First-principles data

When W on Ga's site with added H near the interface of amorphous Al2O3 on β-Ga2O3(-201) (0.3 Å into the β-Ga2O3 from interface 1) is calculated with HISS (remark: one site in one model; not checked against measurements), the ε(+1/0) − E_VBM(β-Ga2O3) is 4.35 eV.